DFT results

When SrLa₂Se₂F₄ in I4/mmm is calculated with r²SCAN+SOC, the computed min. direct gap is 1.732 eV.

When Bi₂O₂ClBr in P4mm is calculated with HSE06 hybrid DFT (remark: doubtful: it relaxed to a cell whose proportions differ from the given one's by over 8%), the ΔHf is -1.21 eV/atom.

We ran GFN1-xTB (tight binding) on GeSi7 in I-42m (+1% biaxial strain in the (001) plane) and found that its computed VBM–CBM gap is 0.33 eV.

When Ba₃Sr₃B₂P₂O₆ in P6̄m2 is calculated with r²SCAN+D3(BJ), the ΔHf is -2.55 eV/atom.

When SrH₄O₂BrCl in Cm is calculated with MS0 (remark: doubtful: the cell and its end members may not have kept one structure), the energy of mixing ΔE_mix (reference states: SrH₄O₂Br₂ and SrH₄O₂Cl₂, both in space group C2/m) is 0.564 meV atom⁻¹.

We ran HSE06 hybrid DFT on WH in P6₃/mmc ((0001) biaxial strain, ε = -3%) (remark: without LO-TO splitting) and found that its top zone-centre optical mode is 1122 cm^-1.

We ran HSE06 hybrid DFT on Ca₂ScO₃ in Immm and found that its incompressibility is 136 GPa.

We ran r2SCAN meta-GGA on Ba₂FeO₃ in Immm and found that its volume is 17.5 Å3/atom.

When CuNi₃ in Fmmm is calculated with HSE06 hybrid DFT, the computed VBM–CBM gap is 0.00 eV.

We ran HSE06 hybrid DFT on Hg₂GeTe₄ in I4̄ (shear strain of +1.12% between the [001] and [100] directions) and found that its mean nearest-neighbor separation is 2.676 Å, its shortest Te–X distance (X in the first shell) is 2.604 Å and its d_max from Te to its first coordination shell is 2.865 Å.

We ran HISS on In₂Al₂P₃As in Amm2 (in the unit cell of In₂Al₂P₃Sb) and found that its computed min. direct gap is 2.156 eV.

We ran HSE06 hybrid DFT on tetragonal Heusler FeRh₂Sn and found that its computed VBM–CBM gap is 0.00 eV.

When In₄NAs₃ in Pmm2 is calculated with DFT (PBEsol) (remark: without LO-TO splitting), the top zone-centre optical mode is 470 cm^-1.

We ran DFT (PBEsol) on CaBiSe₃ in C2/m (remark: doubtful) and found that its conduction-band effective mass is 0.36 mₑ.

We ran r2SCAN meta-GGA on NaInTe₂ in P3̄m1 and found that its ΔHf is -0.71 eV/atom.

When SbAlF6 in R-3 is calculated with r2SCAN meta-GGA, the conduction-band effective mass is 0.98 mₑ.

We ran DFT (PBEsol) on Ca₂Zn₂S₃Se in Pm and found that its computed min. direct gap is 1.486 eV.

We ran HSE06 hybrid DFT on ZnGa₂SiAs₄ in I4̄2m ((100) biaxial strain, ε = -2%) and found that its lattice parameter c is 10.93 Å, its crystallographic density Dx is 5.074 g/cm³, its mean nearest-neighbor separation is 2.385 Å, its shortest Si–X distance (X in the first shell) is 2.350 Å, its d_max from Si to its first coordination shell is 2.350 Å and its strain component in the direction normal to (100) is 1.709 %.

When MgYIr₂Ge₂ in P3̄m1 is calculated with r2SCAN meta-GGA, the crystallographic density Dx is 10.15 g/cm³, the mean nearest-neighbor separation is 2.638 Å, the length of lattice vector a is 4.278 Å, the lattice parameter c is 6.635 Å and the mean distance d_avg of the 10 nearest atoms from the Ge site is 2.801 Å.

When MnZn2CoSe4 in P-42m (+0.75% uniaxial strain along [001]) is calculated with SCAN, the magnetic moment is 1.00 μ_B/atom.

When CaAuLi in Imm2 (at 6 gigapascals) is calculated with r2SCAN meta-GGA, the length of lattice vector a is 4.340 Å, the lattice parameter b is 7.217 Å, the lattice parameter c is 7.497 Å, the crystallographic density Dx is 6.901 g/cm³, the mean nearest-neighbor separation is 2.706 Å and the shortest Li–X distance (X in the first shell) is 2.537 Å.

We ran DFT-LDA on CoNi₂ in I4/mmm ((001) biaxial strain, ε = +1%) and found that its density of electronic states g(E) within roughly 0.2 eV on either side of the Fermi level is 1.052 states/eV per atom, its mean magnitude of the group velocity on the Fermi surface is 3.232 10⁵ m/s, its spin polarization ratio near the Fermi energy is -69.79 % and its largest atomic spin magnetic moment is 1.778 μ_B.

When Sr2MgSb2 in Cmc21 is calculated with mBEEF, the conduction-band effective mass is 0.33 mₑ.

When VIr₂Rh in P4/mmm ((110) biaxial strain, ε = -1%) is calculated with r2SCAN meta-GGA (remark: without LO-TO splitting), the top zone-centre optical mode is 234 cm^-1.